Relaxed structures from a DFT study of Cu substituting for Rh at the coincidence interface of RhAl(110) with O-terminated α-quartz SiO2(0001)

They can include metastable forms and reference structures, such as a clean host or a free molecule. Learned potentials proposed many of the starting structures, and made any amorphous part.

A periodic cell (Al61CuO72Rh60Si30), relaxed in r2SCAN with the first 38 atoms held:
224
Lattice="0 8.4245 0 -14.8926 0 0 0.5693 0.2004 23.4122" pbc="T T T"
Al -10.177 3.389 0.026
Al -4.3 7.672 0.021
Rh -2.67 1.131 0.125
Al -13.15 7.569 0.123
Rh -14.691 1.071 0.217
Rh -8.863 1.084 0.192
Rh -11.723 1.167 0.22
Rh -5.828 1.233 0.186
Rh -11.788 5.259 0.218
Rh -14.634 5.407 0.199
Rh -8.808 5.444 0.193
Rh -5.75 5.397 0.224
Rh -2.781 5.425 0.198
Si -7.641 7.001 20.704
Si -2.621 7.114 20.727
Si -10.2 2.523 20.787
Si -0.187 2.791 20.788
Si -5.125 2.963 20.756
Si -12.622 6.789 20.821
O -1.437 8.027 21.31
O -3.936 3.695 21.536
O -11.61 2.44 21.59
O -14.025 6.661 21.62
O -8.972 6.839 21.62
O -6.437 7.47 21.654
O -1.427 2.673 21.831
O -6.325 2.757 21.832
O -9.073 2.814 21.922
O -14.063 3.468 21.922
O -3.625 6.866 21.979
O -11.574 7.216 22.04
Al -0.347 7.653 22.608
Al -12.498 3.417 22.828
Al -9.851 7.687 22.899
Al -3.614 3.521 23.243
Al -6.742 3.625 23.315
Al -0.682 3.595 23.274
Al -6.664 7.776 23.361
Al -1.286 1.243 2.147
Al -7.276 1.264 2.138
Al -4.254 1.272 2.085
Rh -2.767 3.342 2.115
Rh -14.691 3.367 2.133
Al -7.253 5.487 2.131
Al -1.295 5.475 2.119
Al -13.203 1.264 2.173
Al -10.226 1.253 2.178
Rh -11.706 3.35 2.188
Rh -8.717 3.378 2.161
Rh -5.755 3.375 2.159
Al -13.199 5.453 2.196
Al -10.23 5.482 2.17
Al -4.26 5.472 2.156
Rh -14.702 7.545 2.193
Rh -11.682 7.569 2.187
Rh -8.728 7.585 2.188
Rh -5.754 7.6 2.164
Rh -2.788 7.599 2.166
Al -13.2 3.366 4.223
Al -10.224 3.376 4.228
Al -7.229 3.381 4.23
Al -4.264 3.37 4.201
Al -1.28 3.368 4.189
Rh -2.775 5.469 4.245
Al -13.197 7.578 4.217
Al -7.252 7.593 4.224
Al -4.254 7.593 4.214
Al -1.298 7.576 4.228
Rh -14.687 1.259 4.261
Rh -11.706 1.268 4.29
Rh -8.729 1.29 4.283
Rh -5.753 1.275 4.257
Rh -2.779 1.278 4.255
Rh -14.694 5.474 4.276
Rh -11.705 5.483 4.287
Rh -8.724 5.483 4.281
Rh -5.754 5.496 4.269
Al -10.202 7.586 4.255
Rh -14.686 3.377 6.319
Rh -11.704 3.385 6.344
Rh -8.729 3.394 6.346
Rh -5.752 3.389 6.344
Rh -2.778 3.378 6.304
Rh -14.681 7.583 6.328
Rh -11.71 7.595 6.345
Rh -5.76 7.601 6.338
Rh -2.779 7.584 6.32
Al -13.194 1.266 6.384
Al -10.21 1.278 6.401
Al -7.235 1.278 6.391
Al -4.273 1.275 6.369
Al -1.284 1.265 6.357
Al -13.197 5.485 6.39
Al -10.215 5.488 6.395
Al -7.236 5.496 6.397
Al -4.262 5.485 6.371
Al -1.292 5.481 6.375
Rh -8.719 7.603 6.354
Rh -2.786 1.249 8.37
Rh -14.668 1.25 8.425
Rh -11.698 1.288 8.44
Al -13.207 3.38 8.435
Al -7.251 3.388 8.44
Al -4.262 3.382 8.446
Al -1.285 3.356 8.389
Rh -8.72 5.515 8.448
Rh -2.783 5.484 8.398
Rh 0.206 5.495 8.437
Al -10.234 7.599 8.443
Al -4.312 7.589 8.447
Al -1.237 7.591 8.437
Rh -8.721 1.276 8.458
Rh -5.75 1.275 8.465
Al -10.212 3.39 8.48
Rh -11.708 5.478 8.46
Rh -5.749 5.505 8.476
Al -13.209 7.587 8.485
Al -7.216 7.616 8.521
Rh 0.138 3.387 10.343
Rh -11.755 3.291 10.402
Rh -8.708 3.348 10.395
Rh -5.744 3.318 10.427
Rh -2.783 3.41 10.378
Rh -8.777 7.546 10.405
Rh -2.731 7.53 10.36
Rh -11.732 7.559 10.394
Rh 0.186 7.49 10.511
Cu -1.324 1.232 10.551
Rh -5.699 7.603 10.555
Al -13.261 1.247 10.719
Al -4.132 1.232 10.679
Al -10.246 1.323 10.698
Al -7.258 5.576 10.657
Al -1.309 5.418 10.796
Al -13.219 5.455 10.751
Al -10.183 5.471 10.763
Al -7.182 1.271 10.915
Al -4.229 5.529 10.865
O -9.834 0.318 12.124
O -12.641 4.497 12.171
O -7.076 4.651 12.181
O -13.399 1.507 12.442
O -4.071 1.403 12.531
O -10.368 5.664 12.505
O -7.57 1.454 12.64
Al -4.028 3.239 12.64
Al -1.781 7.428 12.565
O -4.577 5.09 12.678
O -1.404 5.625 12.688
O -5.474 7.601 12.803
O -0.214 8.012 12.976
Si -8.754 0.595 13.324
Si -11.484 4.815 13.292
Si -6.052 4.824 13.403
Si -4.499 0.171 13.52
O -2.542 3.352 13.496
Si -13.967 0.56 13.593
O -10.758 3.499 13.906
Si -1.628 4.575 13.924
O -8.155 7.641 13.925
O -5.447 3.334 13.982
O -2.996 7.801 13.989
O -12.757 8.094 14.215
O -0.237 3.99 14.488
O -12.214 5.54 14.539
O -9.538 1.297 14.557
O -6.774 5.517 14.659
O 0.242 1.381 14.809
O -4.924 0.938 14.891
Si -10.293 2.587 15.147
O -2.337 5.479 15.078
Si -7.714 6.764 15.186
Si -12.646 6.893 15.284
Si -5.356 2.415 15.38
Si -0.184 2.743 15.529
Si -2.789 6.962 15.466
O -11.612 2.212 16.008
O -6.805 2.411 16.023
O -9.061 6.333 15.982
O -14.086 6.724 16.008
O -4.221 6.943 16.144
O -1.643 2.551 16.191
O -9.262 3.305 16.182
O -4.236 3.067 16.337
O -6.784 7.544 16.257
O -11.546 7.212 16.415
O -1.644 7.652 16.355
O -14.02 3.116 16.677
Si -7.919 3.017 17.03
Si -10.095 6.969 17.062
Si -0.26 7.211 17.11
Si -5.448 7.34 17.133
Si -12.532 2.805 17.191
Si -2.851 2.924 17.184
O -7.399 4.408 17.644
O -9.603 8.411 17.588
O -11.951 4.186 17.782
O -5.14 0.318 17.866
O 0.27 8.491 17.942
O -2.535 4.306 17.961
O -0.524 5.985 18.119
O -8.111 1.981 18.249
O -5.565 6.146 18.201
O -2.984 1.742 18.268
O -12.597 1.718 18.381
O -10.202 6.006 18.363
Si -8.858 0.681 18.835
Si -6.465 4.968 18.838
Si -4.045 0.756 18.981
Si -11.115 4.84 18.992
Si -1.423 4.938 18.954
Si -13.621 0.679 19.054
O -5.543 3.787 19.42
O -0.462 3.771 19.543
O -3.298 7.841 19.457
O -7.824 8.071 19.495
O -10.199 3.736 19.712
O -12.72 7.941 19.711
O -9.899 1.146 19.992
O -7.361 5.554 20.036
O -12.139 5.43 20.113
O 0.428 1.424 20.215
O -4.72 1.478 20.237
O -2.11 5.676 20.198

A periodic cell (Al61CuO72Rh60Si30), relaxed in r2SCAN with the first 38 atoms held:
224
Lattice="0 8.4245 0 -14.8926 0 0 0.5693 0.2004 23.4122" pbc="T T T"
Al -10.177 3.389 0.026
Al -4.3 7.672 0.021
Rh -2.67 1.131 0.125
Al -13.15 7.569 0.123
Rh -14.691 1.071 0.217
Rh -8.863 1.084 0.192
Rh -11.723 1.167 0.22
Rh -5.828 1.233 0.186
Rh -11.788 5.259 0.218
Rh -14.634 5.407 0.199
Rh -8.808 5.444 0.193
Rh -5.75 5.397 0.224
Rh -2.781 5.425 0.198
Si -7.641 7.001 20.704
Si -2.621 7.114 20.727
Si -10.2 2.523 20.787
Si -0.187 2.791 20.788
Si -5.125 2.963 20.756
Si -12.622 6.789 20.821
O -1.437 8.027 21.31
O -3.936 3.695 21.536
O -11.61 2.44 21.59
O -14.025 6.661 21.62
O -8.972 6.839 21.62
O -6.437 7.47 21.654
O -1.427 2.673 21.831
O -6.325 2.757 21.832
O -9.073 2.814 21.922
O -14.063 3.468 21.922
O -3.625 6.866 21.979
O -11.574 7.216 22.04
Al -0.347 7.653 22.608
Al -12.498 3.417 22.828
Al -9.851 7.687 22.899
Al -3.614 3.521 23.243
Al -6.742 3.625 23.315
Al -0.682 3.595 23.274
Al -6.664 7.776 23.361
Al -1.284 1.24 2.146
Al -7.276 1.261 2.137
Al -4.253 1.269 2.083
Rh -2.765 3.34 2.113
Rh -14.689 3.364 2.133
Al -7.253 5.485 2.129
Al -1.293 5.472 2.119
Al -10.227 1.25 2.176
Al -13.202 1.26 2.173
Rh -11.708 3.347 2.188
Rh -8.717 3.376 2.159
Rh -5.756 3.372 2.155
Al -13.198 5.451 2.197
Al -10.232 5.479 2.17
Al -4.259 5.469 2.154
Rh -14.7 7.543 2.199
Rh -11.683 7.567 2.188
Rh -8.73 7.582 2.187
Rh -5.753 7.598 2.162
Rh -2.785 7.597 2.166
Al -13.199 3.362 4.226
Al -10.22 3.371 4.223
Al -7.23 3.376 4.226
Al -4.266 3.365 4.191
Al -1.276 3.365 4.187
Rh -2.772 5.464 4.244
Al -13.194 7.574 4.219
Al -7.251 7.588 4.219
Al -4.253 7.589 4.21
Al -1.295 7.571 4.23
Rh -14.686 1.256 4.27
Rh -11.707 1.262 4.292
Rh -8.729 1.285 4.28
Rh -5.751 1.27 4.255
Rh -2.775 1.276 4.253
Rh -14.691 5.469 4.287
Rh -11.706 5.478 4.289
Rh -8.723 5.478 4.278
Rh -5.754 5.491 4.264
Al -10.202 7.58 4.254
Rh -14.684 3.37 6.335
Rh -11.696 3.379 6.338
Rh -8.727 3.387 6.344
Rh -5.753 3.382 6.337
Rh -2.783 3.371 6.292
Rh -11.711 7.584 6.35
Rh -5.76 7.592 6.333
Rh -2.775 7.578 6.313
Al -13.191 1.26 6.389
Al -10.206 1.27 6.397
Al -7.233 1.272 6.387
Al -4.272 1.263 6.364
Al -1.284 1.253 6.363
Al -13.198 5.476 6.402
Al -10.21 5.482 6.39
Al -7.236 5.488 6.392
Al -4.263 5.481 6.361
Al -1.285 5.475 6.379
Rh -14.674 7.577 6.35
Rh -8.717 7.596 6.351
Rh -2.769 1.225 8.394
Rh -11.693 1.274 8.437
Al -1.328 3.332 8.35
Al -13.17 3.361 8.412
Al -7.248 3.379 8.438
Al -4.267 3.37 8.421
Rh -8.718 5.503 8.446
Rh -2.778 5.48 8.39
Al -10.223 7.59 8.437
Al -4.317 7.578 8.437
Al -1.23 7.586 8.434
Rh -14.662 1.284 8.477
Rh -8.718 1.27 8.456
Rh -5.748 1.264 8.455
Al -10.209 3.378 8.481
Rh -14.681 5.413 8.518
Rh -11.705 5.467 8.463
Rh -5.747 5.496 8.47
Al -13.205 7.575 8.486
Al -7.213 7.606 8.517
Cu 0.085 3.363 10.314
Rh -11.782 3.271 10.397
Rh -8.705 3.344 10.396
Rh -5.724 3.312 10.407
Rh -2.778 3.422 10.357
Rh -8.771 7.538 10.402
Rh -2.734 7.506 10.352
Rh -11.719 7.562 10.393
Rh 0.179 7.45 10.498
Rh -5.695 7.602 10.549
Al -13.264 1.215 10.726
Al -4.107 1.227 10.691
Al -10.24 1.318 10.689
Rh -1.342 1.286 10.712
Al -13.161 5.501 10.738
Al -7.251 5.572 10.66
Al -1.378 5.417 10.796
Al -10.17 5.467 10.755
Al -7.176 1.266 10.904
Al -4.241 5.521 10.867
O -9.835 0.312 12.118
O -12.704 4.484 12.151
O -7.079 4.651 12.186
O -13.439 1.5 12.438
O -4.08 1.418 12.54
O -10.413 5.629 12.49
O -7.568 1.449 12.629
Al -3.972 3.253 12.648
Al -1.787 7.429 12.567
O -4.575 5.086 12.675
O -1.412 5.612 12.684
O -5.467 7.606 12.801
O -0.22 7.99 13.002
Si -8.752 0.591 13.316
Si -11.539 4.792 13.276
Si -6.049 4.812 13.404
Si -4.505 0.182 13.526
Si -13.98 0.556 13.605
O -2.555 3.362 13.604
O -10.819 3.478 13.901
O -8.156 7.639 13.921
O -5.44 3.333 13.982
Si -1.616 4.588 13.952
O -2.996 7.813 13.987
O -12.758 8.106 14.222
O -9.537 1.302 14.543
O -0.22 3.998 14.5
O -12.26 5.539 14.515
O -6.768 5.516 14.657
O 0.228 1.383 14.814
O -4.924 0.94 14.901
Si -10.302 2.583 15.139
O -2.287 5.523 15.099
Si -7.709 6.762 15.182
Si -12.658 6.891 15.28
Si -5.352 2.422 15.381
Si -0.179 2.748 15.54
Si -2.779 6.994 15.475
O -11.598 2.191 16.026
O -6.804 2.417 16.021
O -9.055 6.33 15.979
O -14.098 6.739 16.008
O -4.215 6.952 16.144
O -1.63 2.564 16.217
O -9.26 3.316 16.155
O -4.234 3.07 16.343
O -6.781 7.546 16.251
O -11.545 7.186 16.403
O -1.648 7.696 16.372
O -14.004 3.11 16.68
Si -7.927 3.02 17.019
Si -10.093 6.961 17.057
Si -0.266 7.227 17.115
Si -5.448 7.34 17.131
Si -12.52 2.8 17.2
Si -2.852 2.927 17.194
O -7.408 4.406 17.645
O -9.613 8.406 17.584
O -11.941 4.185 17.779
O -5.146 0.315 17.872
O 0.277 8.497 17.95
O -2.546 4.308 17.975
O -0.536 5.991 18.113
O -8.129 1.98 18.232
O -5.567 6.139 18.191
O -2.988 1.74 18.272
O -12.59 1.724 18.398
O -10.197 6.004 18.363
Si -8.865 0.679 18.829
Si -6.468 4.965 18.835
Si -4.048 0.753 18.983
Si -11.111 4.841 18.993
Si -1.424 4.94 18.957
Si -13.615 0.682 19.063
O -5.546 3.784 19.419
O -0.46 3.772 19.541
O -3.3 7.837 19.456
O -7.829 8.071 19.494
O -10.197 3.738 19.715
O -12.715 7.942 19.713
O -9.901 1.147 19.99
O -7.359 5.556 20.034
O -12.139 5.431 20.11
O 0.429 1.422 20.223
O -4.72 1.477 20.241
O -2.103 5.676 20.205

A periodic cell (Al61CuO72Rh60Si30), relaxed in r2SCAN with the first 38 atoms held:
224
Lattice="0 8.4245 0 -14.8926 0 0 0.5693 0.2004 23.4122" pbc="T T T"
Al -10.177 3.389 0.026
Al -4.3 7.672 0.021
Rh -2.67 1.131 0.125
Al -13.15 7.569 0.123
Rh -14.691 1.071 0.217
Rh -8.863 1.084 0.192
Rh -11.723 1.167 0.22
Rh -5.828 1.233 0.186
Rh -11.788 5.259 0.218
Rh -14.634 5.407 0.199
Rh -8.808 5.444 0.193
Rh -5.75 5.397 0.224
Rh -2.781 5.425 0.198
Si -7.641 7.001 20.704
Si -2.621 7.114 20.727
Si -10.2 2.523 20.787
Si -0.187 2.791 20.788
Si -5.125 2.963 20.756
Si -12.622 6.789 20.821
O -1.437 8.027 21.31
O -3.936 3.695 21.536
O -11.61 2.44 21.59
O -14.025 6.661 21.62
O -8.972 6.839 21.62
O -6.437 7.47 21.654
O -1.427 2.673 21.831
O -6.325 2.757 21.832
O -9.073 2.814 21.922
O -14.063 3.468 21.922
O -3.625 6.866 21.979
O -11.574 7.216 22.04
Al -0.347 7.653 22.608
Al -12.498 3.417 22.828
Al -9.851 7.687 22.899
Al -3.614 3.521 23.243
Al -6.742 3.625 23.315
Al -0.682 3.595 23.274
Al -6.664 7.776 23.361
Al -1.285 1.241 2.144
Al -7.279 1.262 2.138
Al -4.255 1.27 2.082
Rh -2.767 3.341 2.111
Rh -14.688 3.365 2.132
Al -7.255 5.485 2.131
Al -1.293 5.472 2.117
Al -13.201 1.262 2.173
Al -10.227 1.251 2.179
Rh -11.705 3.348 2.195
Rh -8.72 3.376 2.163
Rh -5.759 3.372 2.157
Al -13.197 5.45 2.197
Al -10.231 5.478 2.171
Al -4.262 5.469 2.152
Rh -14.698 7.543 2.194
Rh -11.682 7.565 2.188
Rh -8.733 7.582 2.189
Rh -5.757 7.598 2.161
Rh -2.788 7.597 2.162
Rh -2.78 1.277 4.247
Al -13.198 3.363 4.226
Al -10.225 3.372 4.234
Al -7.235 3.377 4.229
Al -4.268 3.366 4.191
Al -1.278 3.366 4.183
Rh -2.776 5.464 4.24
Al -13.194 7.577 4.218
Al -7.253 7.589 4.219
Al -4.257 7.59 4.207
Al -1.301 7.573 4.216
Rh -14.685 1.257 4.259
Rh -11.705 1.261 4.302
Rh -8.734 1.286 4.287
Rh -5.756 1.271 4.254
Rh -14.691 5.471 4.277
Rh -11.705 5.482 4.302
Rh -8.729 5.479 4.284
Rh -5.757 5.491 4.264
Al -10.204 7.583 4.259
Al -1.291 1.26 6.346
Rh -14.682 3.372 6.32
Rh -5.755 3.383 6.337
Rh -2.783 3.37 6.294
Rh -14.69 7.584 6.312
Rh -5.764 7.592 6.332
Rh -2.782 7.581 6.308
Al -13.188 1.267 6.39
Al -10.216 1.274 6.418
Al -7.236 1.273 6.388
Al -4.276 1.265 6.361
Rh -11.704 3.378 6.375
Rh -8.737 3.387 6.354
Al -13.192 5.481 6.398
Al -10.22 5.484 6.41
Al -7.238 5.488 6.39
Al -4.264 5.481 6.362
Al -1.296 5.477 6.363
Rh -11.709 7.592 6.371
Rh -8.717 7.598 6.353
Rh -2.771 1.231 8.384
Rh -14.675 1.252 8.419
Al -13.206 3.381 8.438
Al -7.242 3.379 8.432
Al -4.266 3.371 8.425
Al -1.304 3.352 8.358
Rh -14.681 5.495 8.424
Rh -8.719 5.501 8.449
Rh -2.784 5.48 8.388
Al -13.257 7.589 8.424
Al -10.195 7.595 8.435
Al -4.315 7.579 8.431
Al -1.238 7.594 8.436
Rh -11.7 1.216 8.537
Rh -8.722 1.27 8.468
Rh -5.75 1.261 8.455
Al -10.212 3.387 8.491
Rh -11.704 5.541 8.549
Rh -5.753 5.499 8.469
Al -7.214 7.607 8.52
Rh 0.084 3.409 10.32
Rh -11.76 3.297 10.403
Rh -8.685 3.348 10.401
Rh -5.734 3.306 10.408
Rh -2.794 3.424 10.36
Cu -11.818 7.535 10.376
Rh -8.791 7.524 10.402
Rh -2.736 7.475 10.352
Rh 0.255 7.448 10.506
Rh -5.687 7.601 10.549
Al -4.085 1.231 10.69
Rh -1.346 1.242 10.687
Al -13.363 1.316 10.712
Al -10.217 1.368 10.694
Al -7.241 5.572 10.653
Al -13.282 5.375 10.768
Al -10.134 5.417 10.764
Al -1.341 5.409 10.83
Al -7.169 1.258 10.89
Al -4.249 5.504 10.864
O -9.893 0.304 12.092
O -12.664 4.485 12.198
O -7.091 4.654 12.185
O -13.292 1.445 12.446
O -4.082 1.421 12.541
O -10.445 5.729 12.465
O -7.613 1.428 12.602
Al -3.994 3.256 12.641
Al -1.758 7.48 12.565
O -4.589 5.092 12.678
O -1.424 5.66 12.706
O -5.466 7.611 12.801
O -0.171 8.004 12.993
Si -8.8 0.576 13.291
Si -11.498 4.837 13.294
Si -6.06 4.818 13.403
Si -4.5 0.185 13.525
Si -13.923 0.555 13.609
O -2.553 3.38 13.563
O -10.715 3.546 13.891
Si -1.631 4.609 13.949
O -8.193 7.631 13.907
O -5.453 3.335 13.981
O -2.985 7.829 13.987
O -12.736 8.097 14.272
O -9.568 1.3 14.521
O -0.233 4.023 14.498
O -12.22 5.537 14.558
O -6.784 5.523 14.653
O 0.261 1.418 14.78
O -4.927 0.943 14.899
Si -10.291 2.603 15.126
O -2.321 5.515 15.107
Si -7.727 6.769 15.175
Si -12.651 6.88 15.321
Si -5.352 2.424 15.381
Si -0.177 2.764 15.525
Si -2.786 6.998 15.472
O -11.62 2.241 15.978
O -6.799 2.413 16.029
O -9.069 6.335 15.981
O -14.102 6.716 16.021
O -4.224 6.97 16.135
O -1.63 2.553 16.194
O -9.255 3.292 16.173
O -6.793 7.556 16.238
O -4.229 3.073 16.334
O -1.646 7.691 16.366
O -11.559 7.184 16.462
O -14.017 3.127 16.68
Si -7.918 3.014 17.032
Si -10.091 6.963 17.077
Si -0.27 7.222 17.12
Si -5.46 7.349 17.122
Si -12.525 2.815 17.183
Si -2.845 2.92 17.181
O -7.408 4.407 17.647
O -9.604 8.411 17.588
O -11.939 4.191 17.78
O -5.155 0.318 17.872
O 0.279 8.497 17.944
O -2.537 4.298 17.967
O -0.544 5.998 18.127
O -5.575 6.145 18.179
O -2.987 1.731 18.256
O -8.112 1.98 18.25
O -12.583 1.716 18.364
O -10.179 6.002 18.38
Si -8.859 0.681 18.837
Si -6.466 4.969 18.834
Si -4.049 0.752 18.978
Si -11.108 4.841 18.996
Si -1.429 4.937 18.96
Si -13.608 0.685 19.051
O -5.542 3.79 19.419
O -0.461 3.775 19.545
O -3.301 7.838 19.456
O -7.825 8.07 19.495
O -10.197 3.734 19.713
O -12.713 7.945 19.713
O -9.9 1.145 19.994
O -7.356 5.556 20.034
O -12.138 5.431 20.11
O 0.44 1.431 20.21
O -4.717 1.48 20.235
O -2.116 5.671 20.205

A periodic cell (Al61CuO72Rh60Si30), relaxed in r2SCAN with the first 38 atoms held:
224
Lattice="0 8.4245 0 -14.8926 0 0 0.5693 0.2004 23.4122" pbc="T T T"
Al -10.177 3.389 0.026
Al -4.3 7.672 0.021
Rh -2.67 1.131 0.125
Al -13.15 7.569 0.123
Rh -14.691 1.071 0.217
Rh -8.863 1.084 0.192
Rh -11.723 1.167 0.22
Rh -5.828 1.233 0.186
Rh -11.788 5.259 0.218
Rh -14.634 5.407 0.199
Rh -8.808 5.444 0.193
Rh -5.75 5.397 0.224
Rh -2.781 5.425 0.198
Si -7.641 7.001 20.704
Si -2.621 7.114 20.727
Si -10.2 2.523 20.787
Si -0.187 2.791 20.788
Si -5.125 2.963 20.756
Si -12.622 6.789 20.821
O -1.437 8.027 21.31
O -3.936 3.695 21.536
O -11.61 2.44 21.59
O -14.025 6.661 21.62
O -8.972 6.839 21.62
O -6.437 7.47 21.654
O -1.427 2.673 21.831
O -6.325 2.757 21.832
O -9.073 2.814 21.922
O -14.063 3.468 21.922
O -3.625 6.866 21.979
O -11.574 7.216 22.04
Al -0.347 7.653 22.608
Al -12.498 3.417 22.828
Al -9.851 7.687 22.899
Al -3.614 3.521 23.243
Al -6.742 3.625 23.315
Al -0.682 3.595 23.274
Al -6.664 7.776 23.361
Al -1.287 1.236 2.143
Al -7.279 1.257 2.138
Al -4.257 1.265 2.083
Rh -2.771 3.337 2.108
Rh -14.687 3.362 2.126
Al -7.255 5.481 2.131
Al -1.295 5.468 2.116
Al -10.226 1.247 2.177
Al -13.203 1.257 2.171
Rh -11.707 3.345 2.187
Rh -8.719 3.372 2.161
Rh -5.76 3.367 2.156
Al -13.198 5.448 2.195
Al -10.231 5.476 2.171
Al -4.264 5.465 2.154
Rh -14.704 7.538 2.19
Rh -11.682 7.564 2.186
Rh -8.731 7.579 2.19
Rh -5.758 7.594 2.166
Rh -2.791 7.593 2.164
Rh -2.783 1.271 4.245
Al -13.2 3.358 4.222
Al -10.228 3.367 4.227
Al -7.238 3.371 4.226
Al -4.271 3.36 4.191
Al -1.274 3.359 4.169
Rh -2.779 5.459 4.239
Al -13.198 7.57 4.211
Al -7.257 7.583 4.226
Al -4.26 7.583 4.209
Al -1.3 7.568 4.221
Rh -14.688 1.25 4.253
Rh -11.708 1.259 4.29
Rh -8.732 1.281 4.287
Rh -5.759 1.265 4.265
Rh -14.695 5.466 4.272
Rh -11.706 5.475 4.288
Rh -8.726 5.474 4.285
Rh -5.761 5.481 4.272
Al -10.204 7.576 4.257
Al -1.287 1.249 6.344
Rh -14.691 3.361 6.312
Rh -11.708 3.374 6.346
Rh -8.739 3.381 6.348
Rh -5.766 3.373 6.345
Rh -2.769 3.364 6.272
Rh -14.682 7.576 6.319
Rh -11.716 7.582 6.346
Rh -2.789 7.576 6.306
Al -13.198 1.257 6.38
Al -10.22 1.266 6.401
Al -7.239 1.263 6.403
Al -4.283 1.252 6.366
Al -13.201 5.471 6.389
Al -10.219 5.476 6.398
Al -7.242 5.484 6.407
Al -4.27 5.478 6.362
Al -1.292 5.472 6.362
Rh -8.722 7.591 6.363
Rh -5.767 7.581 6.351
Al -4.221 3.36 8.318
Rh -14.683 1.244 8.427
Rh -2.774 1.233 8.374
Rh -11.709 1.276 8.442
Al -1.297 3.343 8.389
Al -13.218 3.369 8.433
Al -7.285 3.377 8.434
Rh -2.788 5.475 8.372
Rh 0.2 5.475 8.422
Al -10.251 7.585 8.44
Al -4.324 7.575 8.441
Al -1.239 7.584 8.418
Rh -8.728 1.263 8.465
Rh -5.771 1.307 8.532
Al -10.219 3.374 8.497
Rh -5.752 5.429 8.531
Rh -11.711 5.459 8.464
Rh -8.723 5.498 8.459
Al -13.219 7.571 8.476
Al -7.218 7.592 8.521
Cu -5.629 3.329 10.313
Rh -2.923 3.424 10.337
Rh 0.105 3.397 10.346
Rh -2.734 7.456 10.345
Rh -11.78 3.272 10.41
Rh -8.685 3.337 10.411
Rh -11.752 7.544 10.393
Rh -8.799 7.53 10.402
Rh 0.161 7.434 10.491
Rh -5.698 7.589 10.54
Al -13.307 1.215 10.714
Al -4.019 1.169 10.71
Al -10.269 1.31 10.692
Rh -1.363 1.254 10.69
Al -7.275 5.59 10.69
Al -7.24 1.19 10.83
Al -13.221 5.443 10.767
Al -1.358 5.358 10.839
Al -10.199 5.455 10.764
Al -4.234 5.547 10.918
O -9.817 0.324 12.12
O -12.646 4.483 12.182
O -7.106 4.652 12.191
O -13.438 1.485 12.434
O -4.142 1.432 12.537
O -10.382 5.665 12.502
O -7.533 1.45 12.566
Al -1.781 7.446 12.565
Al -3.949 3.263 12.665
O -4.604 5.082 12.692
O -1.458 5.619 12.71
O -5.468 7.595 12.799
O -0.212 7.966 13.04
Si -8.715 0.614 13.298
Si -11.495 4.823 13.301
Si -6.078 4.802 13.411
Si -4.524 0.183 13.529
Si -13.98 0.555 13.613
O -2.565 3.363 13.663
O -10.767 3.515 13.923
O -8.124 7.667 13.922
O -5.459 3.327 13.984
Si -1.629 4.601 13.985
O -3.004 7.832 13.986
O -12.75 8.126 14.245
O -9.478 1.344 14.527
O -0.222 4.021 14.515
O -12.228 5.563 14.536
O -6.788 5.514 14.666
O 0.224 1.401 14.806
O -4.942 0.937 14.905
Si -10.27 2.599 15.148
O -2.296 5.54 15.129
Si -7.714 6.772 15.184
Si -12.655 6.908 15.298
Si -5.354 2.423 15.386
Si -0.17 2.762 15.544
Si -2.784 7.018 15.479
O -11.572 2.187 16.019
O -6.799 2.418 16.04
O -9.075 6.352 15.962
O -14.101 6.742 16.011
O -4.219 6.974 16.148
O -1.611 2.576 16.241
O -9.25 3.324 16.186
O -4.226 3.066 16.338
O -6.79 7.54 16.269
O -11.558 7.207 16.438
O -1.648 7.719 16.373
O -13.979 3.115 16.67
Si -7.914 3.027 17.04
Si -10.095 6.975 17.063
Si -0.271 7.233 17.115
Si -5.451 7.348 17.14
Si -12.498 2.797 17.192
Si -2.849 2.929 17.199
O -9.601 8.419 17.584
O -7.397 4.42 17.65
O -11.919 4.182 17.774
O -5.154 0.323 17.881
O -2.557 4.309 17.987
O 0.281 8.499 17.952
O -0.549 5.997 18.11
O -5.554 6.147 18.203
O -2.989 1.74 18.274
O -8.114 1.99 18.256
O -12.579 1.721 18.39
O -10.185 6.011 18.366
Si -8.858 0.685 18.835
Si -6.457 4.972 18.842
Si -4.048 0.754 18.987
Si -11.101 4.845 18.992
Si -1.428 4.941 18.959
Si -13.608 0.686 19.06
O -5.541 3.784 19.418
O -0.461 3.774 19.542
O -3.301 7.837 19.456
O -7.826 8.07 19.494
O -10.192 3.742 19.72
O -12.711 7.946 19.717
O -9.9 1.147 19.992
O -7.353 5.555 20.041
O -12.137 5.434 20.104
O 0.436 1.427 20.219
O -4.718 1.476 20.248
O -2.101 5.676 20.211
